PET-OMat-S (machine-learned potential) gives a (10-10)-oriented CrNbGe surface [P-62m, No. 189] (thickness t = 5.8 Å) a surface formation energy of 2.3 J/m².
r2SCAN predicts that the (001) surface of lautite (CuAsS) [Pnma, No. 62] (thickness t = 5.4 Å) (remark: doubtful: it includes the strain energy of another functional's geometry) has a surface formation energy of 0.9 J/m².
PBE predicts that a (11-20)-oriented Ga₂CO surface [P3m1, No. 156] (thickness t = 6.7 Å) has a surface formation energy of 1.0 J/m².
PBEsol gives a (001)-oriented SnCu₂Ag surface [Cmcm, No. 63] (thickness t = 8.8 Å) a surface formation energy of 0.9 J/m².
PET-OMat-S (machine-learned potential) gives a (010)-oriented VYSi₂ surface [Pmc2₁, No. 26] (thickness t = 10.8 Å) a surface formation energy of 1.2 J/m².
r2SCAN gives a (10-10)-oriented AlScN₂ surface [R-3m, No. 166] (thickness t = 5.3 Å) (remark: doubtful: it includes the strain energy of another functional's geometry) a surface formation energy of 3.1 J/m².
PBEsol predicts that a (001)-oriented anti-rutile Ti₂N surface (thickness t = 4.6 Å) (remark: doubtful: it includes the strain energy of another functional's geometry) has a surface formation energy of 3.0 J/m².
PBEsol predicts that a (100)-oriented WTa₃N₄ surface [Imm2, No. 44] (thickness t = 5.8 Å) has a surface formation energy of 3.0 J/m².
PET-OMAD-S (machine-learned potential) gives a (110)-oriented ZnCdTe₂ surface [I-42d, No. 122] (thickness t = 6.7 Å) a surface formation energy of 0.3 J/m².
AM05 gives a (100)-oriented BiLa₂ surface [I4/mmm, No. 139] (thickness t = 6.9 Å) a surface formation energy of 0.9 J/m².
PET-OMat-S (machine-learned potential) gives a (100)-oriented Al₂GaInN₄ surface [I-4, No. 82] (thickness t = 9.1 Å) a surface formation energy of 2.4 J/m².
PBE predicts that a (110)-oriented Cu₂Ni surface [Immm, No. 71] (thickness t = 10.2 Å) (remark: doubtful: it includes the strain energy of another functional's geometry) has a surface formation energy of 1.5 J/m².
MACE-MPA-0 (machine-learned potential) predicts that a (11-20)-oriented Cd₄S₃Te surface [R-3m, No. 166] (thickness t = 9.7 Å) has a surface formation energy of 0.4 J/m².
PBEsol gives a (10-10)-oriented Zr₂HfN₃ surface [P-3m1, No. 164] (thickness t = 5.5 Å) a surface formation energy of 2.9 J/m².
PBEsol predicts that the (100) surface of TiW [Cmmm] (7.9 Å film) has a surface formation energy of 2.8 J/m².
PET-OMat-S (machine-learned potential) gives a (11-20)-oriented PbCd surface [P-6m2, No. 187] (thickness t = 5.1 Å) a surface formation energy of 0.2 J/m².